Calculated properties

r2SCAN+rVV10 gives P-62m Pd2Si(11-21) on P-3m1 La2O3(01-11) a shortest distance across of 1.66 Å and an interface dipole of 1.94 eV. r2SCAN+rVV10 predicts that Pr2O3(0001) [P-3m1]/RbErO2(0001) [R-3m] has a work of separation of 0.22 J/m², a shortest distance across of 3.33 Å and an interface dipole of 0.56 eV. r²SCAN predicts that Mg incorporated on Al or Ga sites at the Al0.5Ga0.5As/GaAs(001) heterojunction interface (0.78 × 10¹⁴ atoms per square centimeter) has a segregation energy (from the interior of GaAs) of 0.00 eV and a segregation energy (from the interior of Al0.5Ga0.5As) of -0.04 eV. HSE gives As in place of Si at the interface of Pt2Si(001) on Si(001) (1.69×10¹⁴ per cm²) (remark: the Fermi level reaches a band edge; an idealized interface; the same calculation in r2SCAN failed its lab check) an electron barrier of 0.00 eV and a hole barrier of 1.15 eV. a dielectric-dependent hybrid + spin-orbit coupling gives the LaAlO3–LaGa0.5Al0.5O3 heterointerface, strained to LaGa0.5Al0.5O3 (001) a hole barrier from the first layer into the second of 0.141 eV, a theoretical first layer's gap of 5.509 eV and a theoretical second layer's gap of 6.206 eV. r2SCAN+rVV10 gives Pcca BiGaO3(100) on I-42d SiO2(110) a shortest distance across of 1.62 Å. r²SCAN predicts that crystalline W3HfN4 on amorphous ZrO2 with 2 O/nm² between them (remark: a learned potential made the glass) has a work function of the parted electrode of 5.327 eV and a unrelaxed work of separation of 4.706 J/m². r2SCAN+rVV10 gives BeAl2O4(101) [Pnma]/Si(100) [Fd-3m] a work of separation of 1.56 J/m², a shortest distance across of 1.69 Å and an interface dipole of -1.48 eV. r2SCAN+rVV10 gives bilayer SiAs2 a work of separation of 0.295 J/m², a shear stiffness of 14.1 GPa/nm and a gap between the layers' outermost nuclei of 1.445 Å. r2SCAN+rVV10 predicts that Ba2ZrO4(001) [I4/mmm]/TaRuSb(110) [F-43m] has a work of separation of 1.54 J/m², a shortest distance across of 1.87 Å and an interface dipole of -4.27 eV. r2SCAN+rVV10 with HSE06 band edges predicts that Li2O(111) [Fm-3m] with a CdSe(0001)A [P6_3mc] overlayer has a valence offset (film less substrate) of 1.07 eV and a conduction offset (film less substrate) of -4.14 eV. r2SCAN+rVV10 with HSE06 band edges gives BN(0001) [P6_3/mmc] with a Pb3O4(110) [Pbam] overlayer a valence offset (film less substrate) of 1.32 eV and a conduction offset (film less substrate) of -2.45 eV. r2SCAN+rVV10 with HSE06 band edges gives Ca3SnO(110) [Pm-3m] with an AlP(110) [F-43m] overlayer a valence offset (film less substrate) of -2.38 eV and a conduction offset (film less substrate) of -0.36 eV. r2SCAN with HSE06's opening gives amorphous SiO2/largely crystalline HfO2 with an oxide layer of Tm, at 10.9×10¹⁴ cations/cm² (remark: a learned potential made the glass; this method failed its lab check; 4f levels left out) a theoretical slab gap of 4.878 eV. r2SCAN+rVV10 with HSE06 band edges gives TmAu(100) [Pm-3m] on Na2PtO2(001) [Immm] (remark: this method failed a lab check: a barrier's change between two metals on one substrate; 4f levels left out) an electron barrier of 1.37 eV and a hole barrier of 1.82 eV. r²SCAN gives Sr5Si3 in contact with SiGe(110) an interface energy of 0.43 J/m².